At the HSE06 ΔSCF on r²SCAN+rVV10 geometries level, a surface Hf atom (bonded to 6 O, and to Cl of the adsorbate; 0.9 Å below the adsorbate-free surface's top heavy atom; one of 3 alike) beside intact adsorbed Si2Cl6 on pristine (1̄11) facet of m-HfO₂ (coverage 0.76 × 10¹⁴ cm⁻²) (remark: its lab check passed, but had no case like this; at best metastable, as a reacted form is lower; less sure for a transition metal in a compound) shows a Hf 4f7/2 chemical shift referenced to the substrate's own Hf 4f7/2 line of 0.21 eV.
According to r²SCAN, Zn replacing Al adjacent to an Al vacancy defect in sapphire (aluminum oxide) (lowest-energy structure taken separately for each charge) (remark: the supercell may bias an open shell's anisotropy; not checked against measurements) has a linear strain dependence of the formation energy under in-plane biaxial tension on (001), defect charge -2, Fermi level pinned at the valence band edge of -361 meV/%, a dE_f/dε for uniaxial stress ∥ [100] (ε > 0 in tension, q = -2, EF = E_VBM, min. over orientations) of -141 meV/% and a max. dE_f/dε over orientations (uniaxial stress ∥ [100], tensile ε > 0, q = -2, EF = E_VBM) of -116 meV/%.
At the PBE0-D3(BJ) on r²SCAN+rVV10 geometries level, the reaction Ge-Se + H2S → Ge-SH + H-Se of one molecule with one Ge-Se bond in amorphous-phase GeSe₂ (for one 2.4 Å Ge–Se bond chosen for its low-energy transition state, attacked Ge coordinated by 4 Se, leaving Se by 2 Ge, Ge–Se–Ge angle 81°) (remark: not checked against measurements; a learned potential made the glass) shows an E(pre-reaction complex) − E(empty glass) − E(free molecule) of -0.51 eV.
According to RPBE, tungsten carbide (WC) (P6̄m2) (WC prototype, [21̄1̄0] compression, all other stresses zero) (remark: the structure may change to another form before the highest stress; past the first instability in r2SCAN) has a σ_true (compression positive) at compressive strain ε = 21% of 205.2 GPa, a σ_true (compression positive) at compressive strain ε = 21.5% of 203.9 GPa, a σ_true (compression positive) at compressive strain ε = 22% of 203.6 GPa, a σ_true (compression positive) at compressive strain ε = 24% of 212.3 GPa, a σ_true (compression positive) at compressive strain ε = 26% of 232.0 GPa and a σ_true (compression positive) at compressive strain ε = 28% of 270.1 GPa.
At the transition-state theory on rev-vdW-DF2//r²SCAN+rVV10 level, the reaction Ge2H6(g) → Ge2H5* + H* (dissociative adsorption; Ge2H5 goes to the Ge adatom and H to the Ge rest atom) at an adatom and the nearest rest atom (bare Ge and bare Ge) on clean Ge(111)-(2×2) with adatoms (1.66 nm² supercell) (remark: r2SCAN+rVV10 missed its lab check on barriers; a lower path may exist) shows a log10 r (r in s⁻¹ per free site), from the gas phase at 1 Torr and 300 °C of -2.9, a log10 r (r in s⁻¹ per free site), from the gas phase at 1 Torr and 400 °C of -2.1, a log10 r (r in s⁻¹ per free site), from the gas phase at 1 Torr and 500 °C of -1.5, a log₁₀ of the first-order rate constant for reaction from the adsorbed state, in s⁻¹, at 300 °C of 4.9, a log₁₀ of the first-order rate constant for reaction from the adsorbed state, in s⁻¹, at 400 °C of 6.0 and a log₁₀ of the first-order rate constant for reaction from the adsorbed state, in s⁻¹, at 500 °C of 6.8.
At the r²SCAN + one-dimensional multiphonon theory with HSE06 coupling level, W replacing Hf adjacent to the H interstitial in HZO (HfZrO₄) (Pc) (net magnetization 1 μB (q = -2), 0 μB (q = -3), metastable geometry for q = -2) (remark: such values missed their lab check badly, and real capture can be far faster) shows a direct multiphonon electron capture cross-section at 300 K, charge state -2 of 1.2e-18 cm².
According to LAK on r²SCAN geometries, an O atom (bonded to 2 In and 2 Ga; 3.39 Å from the defect) at interstitial H (charge -1; as a hydroxyl; nearest metals Zn at 2.4 Å, Ga at 2.4 Å, Ga at 2.5 Å, Ga at 2.7 Å and In at 2.9 Å) in amorphous multicomponent oxide with In, Ga and Zn cations in a mole ratio of 3:2:1 (remark: such values missed their lab check; a learned potential made the glass; metals trap two of the electrons, and in HSE06 such forms are almost never as stable as charge +1; includes a lasting rearrangement of the glass) has a ¹⁷O NMR quadrupolar coupling parameter C_Q of -2.79 MHz.
At the r²SCAN level, Zn replacing In adjacent to the F interstitial in bixbyite indium(III) oxide (Ia3̄) (lowest-energy structure taken separately for each charge) (remark: the pair may not be bound; not checked against measurements) shows a relaxation volume at charge -2, Fermi level at the top of the valence band of 3.4 Å^3, a V_rel (q = -2, EF = CBM) of -7.4 Å^3, a minimum dE_f/dε over defect orientations for biaxial tensile strain in the (001) plane, q = -2, EF at the VBM of -41 meV/%, a largest (most positive) strain derivative of the formation energy among defect orientations, (001) biaxial tension, charge state -2, Fermi level at the valence band maximum of -30 meV/%, a dE_f/dε for uniaxial stress ∥ [110] (ε > 0 in tension, q = -2, EF = E_VBM, min. over orientations) of -35 meV/% and a max. dE_f/dε over orientations (uniaxial stress ∥ [110], tensile ε > 0, q = -2, EF = E_VBM) of 15 meV/%.
According to r²SCAN+rVV10//rev-vdW-DF2, the reaction SiCl4* → SiCl3* + Cl* on Ru/Si-terminated CsCl-type RuSi(110) precovered with 3.1 PF3 per nm² (0.97 nm² cell) (remark: the same calculation in rev-vdW-DF2 missed its lab check on clean surfaces' barriers; DFT didn't follow the whole path) has an activation barrier relative to the adsorbed reactant of 1.11 eV and an apparent activation barrier, referenced to the gas-phase reactant of 0.47 eV.
According to harmonic transition-state theory on r²SCAN+rVV10//rev-vdW-DF2, Si₃H₈* + Br* -> SiH₃SiH₂SiH₂* + HBr* on Mo/Si-terminated tetragonal MoSi₂ (110) (remark: the same calculation in rev-vdW-DF2 missed its lab check on barriers; a bond is so stretched that an adsorbate may be little more than its pieces) has a log10 of the reverse reaction rate per site in s⁻¹ at unit coverages and 300 °C of 11.0.
According to r²SCAN, an O atom (bonded to 1 In and 3 Zn; 3.25 Å from the defect) at interstitial H (charge -1; as H on metal; nearest metals Zn at 1.6 Å, Zn at 1.7 Å, In at 2.8 Å, Zn at 2.8 Å and Zn at 3.3 Å) in amorphous indium zinc oxide with an atomic In:Zn ratio of 1:2 (remark: not checked against measurements; a learned potential made the glass; usually not the lowest form at this charge; without the cell's charged background, about 0.2 eV higher per unit of positive charge; with the core hole its sign may differ) has an initial-state O 1s core-level binding energy shift relative to the O average in the defect-free film of -0.29 eV and an initial-state oxygen 1s core-electron binding energy minus that of the same atom without the defect of 0.00 eV.
At the PBEsol on r²SCAN geometries level, Cr solute in platinum dialuminide (PtAl₂) (Fm3̄m) (element-rich limits at μi = μi(pure element) or where a vacancy formation energy reaches zero, other compounds neglected) (remark: the same calculation in r2SCAN missed its lab check) shows an equilibrium activation energy for diffusion by the Al vacancy mechanism, relative to its most stable site (Pt-rich limit) of 2.15 eV and a Q (V_Al mechanism, equilibrium, Al-rich, from the most stable site) of 3.77 eV.
At the B3LYP-D4/C-PCM level, the fourth transition state in the aqueous cleavage of the Si-O bond of Si(NH2)3-OSiH3 (a cluster model of silicon oxynitride) by two HF (3 further explicit waters, etchant at 1 mol/L, its parts already together, associative path; at this point: Si-O breaks) shows a distance between the central Si and the leaving O of 2.721 Å and a magnitude of the imaginary vibrational frequency of 112 cm⁻¹.
At the rev-vdW-DF2 level, the reaction Zr(Cp)* + H* → Zr* + CpH* on Al-terminated D023-ZrAl3(110) (remark: this method missed its lab check; a lower minimum lies just before the saddle; only an estimate, as no saddle converged) shows an ETS − EIS, with the reactants adsorbed separately as the initial state of 3.54 eV.
At the PBEsol ΔSCF on r²SCAN+rVV10 geometries level, a B atom (in B2H6; bonded to 4 H) of reacted B2H6 (rearranged) on pristine GaN(101̄0) (coverage 1.01 × 10¹⁴ cm⁻²) (remark: not checked against measurements; other products may be lower) shows a B 1s XPS chemical shift referenced to the B atom bonded to B and 4 H in the free B₂H₆ molecule of -2.82 eV.
According to GGA-PBEsol, Cu replacing Al at the Σ7 (321) symmetric tilt boundary about [1̄11] in CsCl-type RuAl (Γ = 1/1.00 atoms/nm²) (remark: not checked against measurements) has a Rice-Wang ΔW_sep per solute, most favorable free-surface site on either side of the fracture (< 0 embrittling) of -0.05 eV.
According to rev-vdW-DF2, the band of the antisymmetric C-H stretch of CH3 bonded to C (4 modes per cell) at the reacting site after the step O-H* + SiMe3(NEt2) → O-SiMe2(NEt2)* + CH4 on a-SiO₂ terminated by OH at an areal density of 4.1 nm⁻² (1.5 nm² surface cell) (remark: not checked against measurements; one small patch, and a learned potential made the glass; the product may have lower forms) has an infrared intensity per cell for polarization perpendicular to the surface of 9.8 km/mol.
According to ωB97X-D3(BJ), the gas-phase insertion transition state [Nb(CH₃)₃Cl₂···SiF₂]‡ leading to Nb(SiF₂CH₃)(CH₃)₂Cl₂ (on the S = 0 spin surface) has a magnitude of the imaginary vibrational frequency of 58 cm⁻¹ and a net charge of the first reactant fragment from Hirshfeld population analysis of 0.03 e.
According to HSE, Au replacing In in Al7 In1 N8 (Cm) (ordered phase of the alloy) has a highest thermodynamically stable charge state of 1 e and a minimum stable charge state of -2 e.
According to binary-encounter-Bethe (BEB) theory on G0W0 levels//ωB97X-D3(BJ), gaseous SnF4(SMe2) (name: (dimethyl sulfide)tetrafluorotin) (remark: not checked against measurements) has an electron energy at the ionization cross section maximum of 90 eV.
According to r²SCAN, a Zn atom (bonded to 5 O; to 4 O without the defect; 2.40 Å from the defect) at interstitial H (charge -1; as a hydroxyl; nearest metals Zn at 2.4 Å, In at 2.5 Å, Zn at 2.8 Å, Zn at 2.8 Å and Zn at 2.9 Å) in amorphous indium zinc oxide with an atomic In:Zn ratio of 2:1 (remark: such values missed their lab check; a learned potential made the glass; it may ionize in a larger cell; metals trap two of the electrons, and in HSE06 such forms are almost never as stable as charge +1; includes a lasting rearrangement of the glass) has a zinc-67 quadrupolar coupling C_Q of 27.5 MHz and an asymmetry parameter of the nuclear quadrupole interaction of 0.07.
At the HSE level, Ru replacing Zr in PZO (PbZrO₃) (Pbam) shows a nearest-neighbour distance dNN of Ru (neighbour: O), charge 0 of 1.92 Å, a Δr(Ru) from the lattice site, q = 0 of 0.09 Å, a nearest-neighbour distance dNN of Ru (neighbour: O), charge -1 of 2.05 Å, a Δr(Ru) from the lattice site, q = -1 of 0.09 Å, a nearest-neighbour distance dNN of Ru (neighbour: O), charge -2 of 2.12 Å and a Δr(Ru) from the lattice site, q = -2 of 0.09 Å.
According to optB86b-vdW on r²SCAN geometries, the Re interstitial in niobium monocarbide (NbC) (Fm3̄m) (remark: not checked against measurements) has a heat of solution of Re from bulk rhenium of 9.26 eV.
According to rev-vdW-DF2, the reaction Al(CH3)2Cl* → Al(CH3)2* + Cl* on Al/Ni-terminated NiAl(110) precovered with 2.4 dmap per nm² (1.64 nm² cell, dmap: 1-dimethylamino-2-propoxide) (remark: this method missed its lab check on clean surfaces' barriers; the layer has a lower arrangement that the search missed; the clean surface's cell may differ in width) has a change in transition-state energy from the clean surface, with both energies relative to the gas of 0.56 eV.
At the HSE06//r²SCAN+rVV10 level, initially bare MgO(100), after replacing 2.8 O per nm² by S (1.41 nm² cell) shows a valence band maximum of the slab's upper half relative to vacuum of -6.97 eV and an E_LUMO − E_vac for the upper half of the slab of -1.70 eV.
At the PBEsol on HSE06 geometries level, Co replacing Ti in anatase titania (charge -2, spin 3/2, about C2 symmetry, nucleus: Co with 6 O at 2.02 to 2.13 Å, part of the defect and with the most spin) (remark: transition-metal guests' couplings missed their lab check; another electronic state than HSE06's; the orbital term is left out, and may be large) shows a ⁵⁹Co Fermi contact coupling constant of -139 MHz and a b(⁵⁹Co) (defined by A∥ = a + 2b) of -35.3 MHz.
According to HSE, an N vacancy in the near-interface region of Si₃N₄ on polar-face Al₀.₂₅Ga₀.₇₅N (3.9 Å from interface 1 toward the Al₀.₂₅Ga₀.₇₅N bulk, metal-polar (0001) Al₀.₂₅Ga₀.₇₅N/Si₃N₄ boundary, bonds to 4 Ga) (remark: one site in one model) has a net spin polarization N↑ − N↓ in charge state +1 of 0.00 μB and a minimum Ga–Ga distance across the vacancy (q = +1) of 3.00 Å.
At the HSE06 on r²SCAN geometries level, a Ga atom (neighbours O at 1.91, 1.95, 1.97, 1.97, 1.99 and 2.32 Å; nearest metal Ga at 2.80 Å; 2.36 Å from the defect) at interstitial H (charge +1; as a hydroxyl; nearest metals Ga at 2.3 Å, Ga at 2.4 Å, Ga at 2.7 Å, Ga at 2.9 Å and Ga at 3.1 Å) in amorphous Ga-Zn oxide (Ga:Zn = 5:1) (remark: such values missed their lab check; a learned potential made the glass) shows a ⁷¹Ga quadrupolar coupling constant C_Q of 11.3 MHz and an asymmetry parameter of the nuclear quadrupole interaction of 0.05.
According to r²SCAN molecular dynamics, a struck S lattice atom in tungsten disulphide (WS₂) (2H stacking, PKA with 3 bonded W, 150-atom cell, 0 K, lattice from r2SCAN+rVV10, launched along [0.7 0.3 -1 0.48] (31° from a bonded neighbour), path 0.8 Å from the S atom 4.4 Å in front, one trajectory with 56.3 eV recoil energy) has an excess potential energy over the defect-free crystal at t = 3.71 fs of 5.58 eV, an excess potential energy over the defect-free crystal at t = 5.7 fs of 14.59 eV, an excess potential energy over the defect-free crystal at t = 7.94 fs of 23.77 eV, an excess potential energy over the defect-free crystal at t = 12.21 fs of 22.12 eV, an excess potential energy over the defect-free crystal at t = 17.41 fs of 17.70 eV and an excess potential energy over the defect-free crystal at t = 26.64 fs of 24.79 eV.
According to harmonic transition-state theory on RPBE//rev-vdW-DF2, the reaction Mo(CH2CHCH2)Cp(CO)2* → Mo(CH2CHCH2)(CO)2* + (Cp)* on Mo(321) precovered with 1.8 CH2CHCH2 per nm² (supercell area of 1.67 nm²) (remark: the layer rearranges into a higher form than its reference, and a lower one may exist; an adsorbate's ring lies on the surface, and has nearly left its metal; the search may have missed a lower arrangement of the layer; may be too fast, as any rise to the separated fragments isn't counted) has a log10 kf(200 °C) in s⁻¹ of 6.0, a log10 kf(300 °C) in s⁻¹ of 7.3 and a log10 kf(400 °C) in s⁻¹ of 8.2.
At the PBEsol on HSE06 geometries level, antisite Si on the Hf sublattice adjacent to a Hf vacancy defect in hafnon (hafnium orthosilicate) (charge 0, spin 1, about C1 symmetry, nucleus: Si with 4 O at 1.59 to 1.67 Å, part of the defect, 3.97 Å from the atom with the most spin) shows an atomic spin population (Voronoi partitioning) of 0.000 electrons.
At the HISS level, H interstitial in amorphous In-Sn-O (In:Sn = 5:1) (number of atoms: 155, sample index: 4, Fermi level: CBM, reference: ½H₂) (remark: a learned potential made the glass; the activation energy is too high, to judge by measurements on In-Ga-Zn oxides) shows a sum of the lowest formation energy and the long-range migration barrier, charge +1 of 0.10 eV.